{"formula": "K2BeF4", "sg": "Pnma", "xc": "BSE on r²SCAN", "linear dichroism of the Be K edge [Mb]": 4.10, "depth of the Be K edge's first peak under the conduction band by the Bethe-Salpeter equation [eV]": 0.9}